Calculated properties

| Formula | Symmetry | Case | Theory | Remark | Result |
|---|---|---|---|---|---|
| extra Sc atom in methyl-doped organosilicate glass (SiCOH) at one CH3 to three Si | - | charge q = +1, average of all cells | r2SCAN | the glass is a bond-switching model; a saddle is unconfirmed | Q_Bader(Sc) at the saddle point of the migration path 1.72 e; net spin moment at the migration saddle point 0.0 Bohr magnetons; first-neighbor distance of Sc at the saddle point for migration 1.87 Å; strain energy of the glass at the transition state of migration 5.90 eV |
| trigonal diniobium nitride | P-31m, #162 | vacancy-assisted scandium migration, substituting for Nb, as a complex with a vacant Nb site | r2SCAN | - | QB(Sc, TS) from Bader charge analysis 1.51 e; local magnetic moment on Sc in the transition state 0 Bohr magnetons; relaxation volume at the saddle point 0.6 Å^3; shortest Sc–N separation in the transition-state geometry 2.17 Å |
| one Sc interstitial in organosilicate glass (SiCOH) with one CH3 per Si | - | in the +1 charge state, mean over the most stable site of each cell | r2SCAN | the glass is a bond-switching model | QB(Sc) 2.07 e; net magnetic moment (spin) 0.0 Bohr magnetons |
| 2H-aluminum nitride | - | pair made of substitutional germanium on the aluminum site and substitutional scandium on the aluminum site, charge +1, atom: Sc with 4 N at 2.03 to 2.08 Å, part of the defect | r2SCAN | - | ground-state Bader charge of Sc 1.86 e |